First-principles data

tetragonal NbPd$_6$Zn (P4/mmm, tetragonal) by r2SCAN+rVV10 → density of states within about 0.4 eV of the Fermi level 0.466 states/eV per atom
tetragonal Sc$_5$AuAl$_4$ (P4/mmm, tetragonal), neutral point defect V$_{\mathrm{Sc}}$ (site 3 of 3), periodic cell with 40 atoms by LDA → density of states within about 0.4 eV of the Fermi level 0.639 states/eV per atom
tetragonal MgLaRhSi$_2$ (I$\bar{4}$m2, tetragonal), point defect Sb$_{\mathrm{Si}}$, site fraction 1/10 by optB86b-vdW → density of states within about 0.4 eV of the Fermi level 0.449 states/eV per atom
L12 Fe$_3$Ga (Pm$\bar{3}$m, cubic) by EV93 → density of states within about 0.4 eV of the Fermi level 0.549 states/eV per atom, spin polarisation near the Fermi level -29.82 %, largest spin moment on one atom 2.388 μB; vs measured: Fe3Ga (Fm-3m): ordered moment = 2.18 μB (for Fe, 298 K, site D)
cubic ScZr$_3$S (Pm$\bar{3}$m, cubic) by HSE → density of states within about 0.4 eV of the Fermi level 0.582 states/eV per atom
Y2NiSi3 (P6/mmm), neutral Y vacancy (next to 12 Si), 24-atom cell by r²SCAN → density of states within about 0.4 eV of the Fermi level 0.346 states/eV per atom
tetragonal Ru$_2$PtCoAl$_4$ (P4/mmm, tetragonal) by r²SCAN → density of states within about 0.4 eV of the Fermi level 0.381 states/eV per atom
Chevrel-phase KMo$_6$S$_8$, point defect P$_{\mathrm{S}}$ (3-fold site), site fraction 1/16 by HSE → density of states within about 0.4 eV of the Fermi level 0.296 states/eV per atom